Q: What does r²SCAN give for the (201̄) facet of Ga₃O₄ [C2/m]?
A: The surface formation energy is 0.67 J/m².

Task: estimate the r²SCAN+U result for the (101̄0) facet of Cr(IO₃)(SeO₃) [P3].
Answer: surface formation energy 0.83 J/m²